First-principles data

[PBEsol] MnFeNi (P3m1), Co atom occupying a Ni lattice site, with 11.1% cobalt: density of states within about 0.4 eV of the Fermi level = 1.414 states/eV per atom, spin polarisation near the Fermi level = -1.76 %, net spin moment of the cell = 0.519 μB, largest spin moment on one atom = 0.532 μB
[PBE] Ti4C3N (R-3m), neutral N-on-C antisite (site 2 of 2), 32-atom cell: density of states within about 0.4 eV of the Fermi level = 0.253 states/eV per atom
[PBE] ZrTiTeSe3, nanosheet: density of states within about 0.4 eV of the Fermi level = 0.264 states/eV per atom, energy of mixing from ZrTiSe4 and ZrTiTe4 as such sheets = -8.221 meV/atom
[WC] ZnTa3Ga (Cmmm): density of states within about 0.4 eV of the Fermi level = 0.523 states/eV per atom
[r2SCAN] Hf3Ti3C2N4 (Cm), neutral vacant Hf site (next to 3 C and 3 N), 36 atoms/cell: density of states within about 0.4 eV of the Fermi level = 0.236 states/eV per atom
[optB88-vdW] TaMoS2Se2 (P3m1), neutral vacant S site (next to 3 Ta), 24 atoms/cell (remark: doubtful): density of states within about 0.4 eV of the Fermi level = 0.328 states/eV per atom
[r²SCAN+rVV10] ThNi2B2C (I4/mmm), Cu atom occupying a Ni lattice site, 1-in-10 replacement: density of states within about 0.4 eV of the Fermi level = 0.481 states/eV per atom
[PBEsol] B2 MnPd (Pm-3m), Cu substituting for Pd, 1 in 16: density of states within about 0.4 eV of the Fermi level = 0.613 states/eV per atom, net spin moment of the cell = 0.000 μB, largest spin moment on one atom = 3.746 μB
[LDA] PbGeSi (Cm): density of states within about 0.4 eV of the Fermi level = 0.131 states/eV per atom
[PBEsol] InGaP2 (R-3m): density of states within about 0.4 eV of the Fermi level = 0.486 states/eV per atom
[optB86b-vdW] tetratantalum hafnium pentacarbide (R-3m): density of states within about 0.4 eV of the Fermi level = 0.287 states/eV per atom
[PBE] SnSi3Ge4 (R3m), Al substituting for Sn, 1 in 4: density of states within about 0.4 eV of the Fermi level = 0.079 states/eV per atom
[LDA] Ga2AlBSb4 (R3m), neutral Ga vacancy (site 2 of 2), 32-atom cell: density of states within about 0.4 eV of the Fermi level = 0.220 states/eV per atom
[PBE] hexagonal pentamolybdenum trisilicide, Nb atom occupying a Mo lattice site (15-fold site), 1-in-20 replacement: density of states within about 0.4 eV of the Fermi level = 0.815 states/eV per atom
[PBE+D3(BJ)] MoReS3Te (P3m1), Sb substituting for Te, 1 in 4: density of states within about 0.4 eV of the Fermi level = 0.275 states/eV per atom
[PBEsol] HfZrTiN3 (P3m1), Sn substituting for Ti, under +3% of biaxial strain in the (0001) plane, 1 in 4: density of states within about 0.4 eV of the Fermi level = 0.371 states/eV per atom
[optB88-vdW] Ba2TaZrO6 (P4/mmm), neutral vacant O site (next to 2 Zr), 30 atoms/cell: density of states within about 0.4 eV of the Fermi level = 0.246 states/eV per atom
[PBE] In6GaSb7 (R3m) (remark: doubtful): density of states within about 0.4 eV of the Fermi level = 0.058 states/eV per atom
[PBE] CaNi2Si2 (I4/mmm), neutral vacant Ca site, 25 atoms/cell: density of states within about 0.4 eV of the Fermi level = 0.618 states/eV per atom
[PBE+D3(BJ)] Ge3C (P3m1), neutral vacant Ge site (site 4 of 6), 32 atoms/cell (remark: doubtful): density of states within about 0.4 eV of the Fermi level = 0.176 states/eV per atom
[r2SCAN] SrCaZr2Al8 (R3m), Nb atom occupying a Zr lattice site (next to 12 Al, 1 Ca and 3 Zr), 1-in-8 replacement: density of states within about 0.4 eV of the Fermi level = 0.431 states/eV per atom
[revTPSS] LiIn2Ag (P4/mmm): density of states within about 0.4 eV of the Fermi level = 0.335 states/eV per atom
[PBEsol] Si2CGe (P-4m2), Ga atom occupying a Si lattice site, with 25% gallium: density of states within about 0.4 eV of the Fermi level = 0.142 states/eV per atom
[r2SCAN] NiAl5 (P2/m), neutral antisite Ni on the Al sublattice (next to 8 Al and 4 Ni), 36 atoms/cell: density of states within about 0.4 eV of the Fermi level = 0.347 states/eV per atom